{"formula": "In4Al2P3Sb3", "sg": "P3m1", "xc": "MACE-MPA-0 (machine-learned potential)", "remark": "without LO-TO splitting", "highest-frequency Γ mode without LO–TO splitting [cm-1]": 399}
{"formula": "RuIrO₄", "sg": "Cmmm, No. 65", "case": "(100) plane strained biaxially by -1.5%", "xc": "DFT (r2SCAN)", "first-shell Ru bond distance (max.) [Å]": 1.959, "(100) out-of-plane strain [%]": 0.868}
{"formula": "CuAu-ordered InGaSb2", "sg": "P-4m2", "case": "+1.6% uniaxial strain along [100]", "expt.": "unstrained Ga0.5In0.5Sb (alloy, F-43m): band gap = 0.34 eV", "xc": "DFT (r2SCAN)", "calculated band-gap energy [eV]": 0.00}
{"formula": "hafnium zirconate (HfZrO₄)", "sg": "P4̄m2, No. 115", "xc": "WC", "volume per atom [Å^3/atom]": 11.0}